DFT results

| Formula | Symmetry | Method | Magnetic moment per atom [Bohr magnetons per atom] |
|---|---|---|---|
| CrIn | Fd-3m | WC | 0.0 |